Computed values

Ag transport along the (10-11)/[1-210] symmetric tilt grain boundary in hexagonal close-packed Ru by PBEsol (remark: the same calculation in r2SCAN missed its lab check) => migration barrier of the pair of substitutional Ag and a vacancy on Ru sites (along [1-210]) 2.22 eV, migration barrier of the pair of substitutional Ag and a vacancy on Ru sites (along [10-1-2]) 2.88 eV